Within r²SCAN ΔSCF, an O atom (neighbours Ga at 1.89 Å (which has 4 O), Zn at 1.98 Å (4 O), Zn at 2.07 Å (4 O), In at 2.24 Å (5 O); 3.23 Å from the defect) at an O vacancy (charge +2; the missing O was bonded to 1 In, 1 Ga and 1 Zn; nearest metals Zn at 2.0 Å, Ga at 2.3 Å, In at 2.5 Å, Ga at 3.1 Å and Ga at 3.3 Å) in amorphous InGaZnO4 (a-InGaZnO4) (remark: not checked against measurements; a learned potential made the glass; without the cell's charged background, about 0.2 eV higher per unit of positive charge) is found to have an O 1s binding energy relative to the average for oxygen in the defect-free film of 0.78 eV. the gas-phase reaction TaBr4 → TaBr3 + Br was studied in a collision-limit estimate on PBE0-D3(BJ) (remark: not checked against measurements; a ground state's spin is unsure), where its upper-bound log10 k(p→∞) at 200 °C, with k in s⁻¹ equals -23.2, its upper-bound log10 k(p→∞) at 300 °C, with k in s⁻¹ equals -16.1 and its upper-bound log10 k(p→∞) at 400 °C, with k in s⁻¹ equals -11.1. Within HISS, a threefold-coordinated Si with a dangling bond and three Si neighbours near the interface of SiO2 with Si0.75Ge0.25(001) pseudomorphically strained to Si (0.8 Å into the Si0.75Ge0.25 from interface 2, total charge 0, reaction: Si• + H2 → Si-H + H) (remark: one path at one site in one model; the released atom ends up bonded, not free; an end point may not be fully relaxed; the path dips below its end; the same calculation in HSE06 missed its lab check) is found to have a reverse reaction barrier of 0.88 eV and a reaction energy (negative = exothermic) of 0.30 eV. Mg_Si–O_i in β-Si3N4 (P63/m) (most stable geometry for each charge state) was studied in DD-r²SCAN (remark: not checked against measurements), where its Ω_rel for q = -2 with E_F at the valence-band maximum equals 10.9 Å3, its ΔV_rel (q = -2, E_F = E_C) equals 6.4 Å3, its change in formation energy per unit tensile biaxial strain in the (001) plane for charge state -2 with the Fermi level at the valence band maximum equals -168 meV/%, its minimum ∂E_form/∂ε over orientations, uniaxial tension along [100] with lateral relaxation, charge state -2, Fermi level at E_v equals -137 meV/% and its max. dE_f/dε over orientations (uniaxial stress ∥ [100], tensile ε > 0, q = -2, E_F = E_VBM) equals 34 meV/%.